Calculated properties

tetragonal MgGa2P4 (magnesium gallium phosphide) (space group I-42m, #121) | r²SCAN+rVV10 | net magnetization 0.00 μB/atom
tetragonal intermetallic MgGa (space group P4/mmm, #123) | DFT (r2SCAN) | net magnetization 0.00 μB/atom
KY(CO3)2 (space group P312) | DFT (r2SCAN) | net magnetization 0.00 μB/atom
hexagonal Cs2TlIrBr6 (cesium thallium iridium bromide) (space group P63mc, #186) | DFT (r2SCAN) | net magnetization 0.00 μB/atom